DFT results

Compound & Space group & Case & Method & Remark & Result \\
\hline
Ag$_{3}$In & C2/m & V$_{Ag}^{0}$ (site 3 of 3), 32-atom cell & DFT (r2SCAN) & - & density of states within about 0.4 eV of the Fermi level 0.309 states/eV per atom \\
Cu$_{4}$Ag$_{3}$In$_{3}$Sn$_{2}$ & Cm & - & DFT (r2SCAN) & - & density of states within about 0.4 eV of the Fermi level 0.343 states/eV per atom \\
L12 VCo$_{3}$ & - & - & DFT-LDA & - & density of states within about 0.4 eV of the Fermi level 1.044 states/eV per atom \\
RuRhAlSi & F$\bar{4}$3m & - & r²SCAN+D3(BJ) & - & density of states within about 0.2 eV of the Fermi level 0.292 states/eV per atom; mean Fermi velocity 3.969 10⁵ m/s \\
Ba$_{2}$Y$_{2}$Bi$_{2}$S(100) surface & I4/mmm & 12.9 Å film & DFT (PBEsol) & - & work function 2.7 eV \\
Ba$_{2}$RhNi$_{2}$ & R$\bar{3}$m & - & DFT (PBEsol) & - & volume 28 Å³ per atom \\
CaPtAl2 & R3m & (11-20) surface, 6.5 Å film & DFT (r2SCAN) & - & mean distance to the nearest neighbour 2.603 Å; distance between the film's outermost nuclei 5.125 Å; shortest distance between two atoms 2.482 Å \\
ordered PbSe$_{0.5}$Te$_{0.5}$ & P4/nmm & V$_{Te}^{0}$, 32-atom cell, from the pure elements & DFT (r2SCAN) & - & defect formation energy 2.2 eV \\
LaW$_{8}$C$_{9}$ & R3m & close pair & HISS & doubtful: it includes the strain energy of another functional's geometry & interaction energy of the pair (negative for attraction) -4.366 eV \\
Cs$_{2}$PSe$_{5}$ & P$\bar{1}$ & Te$_{P}$, 1 in 4 & DFT (r2SCAN) & - & net spin moment of the cell 1 μB; largest spin moment on one atom 0.237 μB \\
MgRhCu2 & P4/mmm & neutral H interstitial, 32-atom cell, from the pure elements & DFT (r2SCAN) & - & defect formation energy -0.3 eV \\
Mn2Fe5Co & I4mm & (100) surface, 5.9 Å film & MEAM (force field) & - & surface energy 2.1 J/m² \\